{"formula": "MoSi2", "sg": "No. 139", "case": "unsupported Ø 2.04 nm nanowire with [100] axial orientation, made, 78 atoms per repeat, as Mo26Si52", "xc": "PBEsol on rescaled r²SCAN geometries", "remark": "this method missed its lab check on elements' work functions", "work function Φ [eV]": 4.54}
{"formula": "F/Rh(100) with 0.9 F atoms nm⁻² adsorbed on the originally clean surface", "case": "1.15 nm² cell", "xc": "rev-vdW-DF2//r²SCAN+rVV10", "remark": "r2SCAN+rVV10 missed its lab check on level shifts", "WF [eV]": 5.55, "shift in work function (ΔΦ) caused by the surface modification [eV]": 0.17}
{"formula": "Al3Cu2", "sg": "No. 164", "case": "unsupported Ø 0.62 nm nanowire with [10-10] axial orientation, made, 15 atoms per repeat, as Al9Cu6", "xc": "RPBE on rescaled r²SCAN geometries", "remark": "this method missed its lab check on elements' work functions; run without spin, though it may be magnetic", "work function Φ [eV]": 4.23}
{"formula": "TiAl", "sg": "P4/mmm", "case": "free-standing 2.31 nm thick (111) film, indices of the four-atom cell, 10 atomic layers", "xc": "r²SCAN", "remark": "this method missed its lab check on elements' work functions; magnetic here, unlike the bulk, perhaps spuriously", "work function Φ [eV]": 4.35}